First-principles data

When the reaction Al* + F* + CH3COOH(g) → Al(CH3COO)* + HF(g) at a top Al atom (originally bonded to 3 O and 3 F) on fluorinated α-Al₂O₃ (0001) surface with an F coverage of 15.3 nm⁻² (1.37 nm^2 surface supercell) is calculated with HSE06-D3(BJ)//r²SCAN+rVV10 (remark: not checked against measurements), the reaction energy for uptake of the ligand is 0.60 eV. When the reaction Hf* + F* + HNMe2(g) → Hf(NMe2)* + HF(g) at a top Hf atom (originally bonded to 6 F) on amorphous HfF4 (1.39 nm² cell) is calculated with r²SCAN+rVV10 (remark: not checked against measurements; one site of one small amorphous model), the reaction energy for uptake of the ligand is 0.78 eV. When the reaction AlI* + F* + SiI4(g) → AlI2* + SiFI3(g) at the added Al atom (originally bonded to 5 F) on α-AlF₃(011̄2) with one extra AlF₃ formula unit (1.92 nm^2 surface supercell) is calculated with ωB97M-V//r²SCAN+rVV10 (remark: not checked against measurements; a state may be metastable), the reaction energy for uptake of the ligand is -0.02 eV. When the reaction Si* + F* + HCl(g) → SiCl* + HF(g) at a top Si atom (originally bonded to 3 O and 1 F) on α-cristobalite SiO₂(101), θ(F) = 4.9 nm⁻² (1.63 nm^2 surface supercell) is calculated with RPBE//r²SCAN+rVV10 (remark: not checked against measurements), the reaction energy for uptake of the ligand is 0.52 eV. We ran HSE06-D3(BJ)//r²SCAN+rVV10 on the reaction Hf(SCH3)* + Cl* + CH3SH(g) → Hf(SCH3)2* + HCl(g) at a top Hf atom (originally bonded to 4 O and 3 Cl) on chlorine-terminated m-HfO₂(1̄11) with a Cl surface density of 9.2 nm⁻² (1.31 nm^2 surface supercell) (remark: not checked against measurements; includes the strain of a crowded layer; may include a rearrangement of the surface) and found that its reaction energy for uptake of the ligand is 0.15 eV. When the reaction Zr* + F* + Si(CH3)3(OCH3)(g) → Zr(OCH3)* + SiF(CH3)3(g) at the added Zr atom (originally bonded to 6 F) on β-ZrF₄(100) with one extra ZrF₄ unit (1.54 nm^2 surface supercell) is calculated with HSE06-D3(BJ)//r²SCAN+rVV10 (remark: not checked against measurements; a state may be metastable), the reaction energy for uptake of the ligand is -0.49 eV. We ran RPBE//r²SCAN+rVV10 on the reaction Hf(acac)2* + F* + Sn(acac)2(g) → Hf(acac)3* + SnF(acac)(g) at a top Hf atom (originally bonded to 6 F) on (100) HfF₄ surface (1.52 nm^2 surface supercell) (remark: not checked against measurements; a state may be metastable) and found that its reaction energy for uptake of the ligand is 1.86 eV. We ran rev-vdW-DF2//r²SCAN+rVV10 on the reaction InBr2* + F* + HBr(g) → InBr3* + HF(g) at a top In atom (originally bonded to 6 F) on (011̄2) InF₃ surface (1.17 nm^2 surface supercell) (remark: not checked against measurements; a state may be metastable) and found that its reaction energy for uptake of the ligand is -0.03 eV. When the reaction Hf(OCH3)3* + CH3OH(g) → Hf(OCH3)4* + H* (on O) at a top Hf atom (originally bonded to 6 O) on bare (1̄11) surface of monoclinic HfO₂ (1.31 nm^2 surface supercell) is calculated with ωB97M-V//r²SCAN+rVV10 (remark: not checked against measurements; a state may be metastable), the reaction energy for uptake of the ligand is -0.76 eV. When the reaction RuCl2* + CO(g) → RuCl2(CO)* at the added Ru atom (originally bonded to 3 Ru) on Ru(0001) with a single adatom (1.57 nm^2 surface supercell) is calculated with RPBE//r²SCAN+rVV10 (remark: not checked against measurements; a state may be metastable; its electronic state is in doubt), the reaction energy for uptake of the ligand is -1.05 eV. When the reaction Ba* + F* + CH4(g) → Ba(CH3)* + HF(g) at a top Ba atom (originally bonded to 7 F) on (111) BaF₂ surface (1.48 nm^2 surface supercell) is calculated with r²SCAN+rVV10 (remark: not checked against measurements), the reaction energy for uptake of the ligand is 3.18 eV. We ran HSE06-D3(BJ)//r²SCAN+rVV10 on the reaction GaCl2* + F* + SiCl4(g) → GaCl3* + SiFCl3(g) at a top Ga atom (originally bonded to 6 F) on GaF₃(011̄2) surface at a six-coordinate site (2.01 nm^2 surface supercell) (remark: not checked against measurements; a state may be metastable) and found that its reaction energy for uptake of the ligand is 0.01 eV. When the reaction ZnCl2* + CH3CN(g) → ZnCl2(CH3CN)* at a top Zn atom (originally bonded to 3 O) on bare (101̄0) face of hexagonal wurtzite ZnO (1.34 nm^2 surface supercell) is calculated with rev-vdW-DF2//r²SCAN+rVV10 (remark: not checked against measurements; a state may be metastable), the reaction energy for uptake of the ligand is -0.77 eV. When the reaction Zn* + F* + HCl(g) → ZnCl* + HF(g) at a top Zn atom (originally bonded to 5 F) on (110) ZnF₂ surface (1.65 nm^2 surface supercell) is calculated with r²SCAN+rVV10 (remark: not checked against measurements), the reaction energy for uptake of the ligand is -0.25 eV. We ran rev-vdW-DF2//r²SCAN+rVV10 on the reaction LaH* + F* + H2(g) → LaH2* + HF(g) at a top La atom (originally bonded to 9 F) on (0001) LaF₃ surface (1.33 nm^2 surface supercell) (remark: not checked against measurements) and found that its reaction energy for uptake of the ligand is 2.39 eV.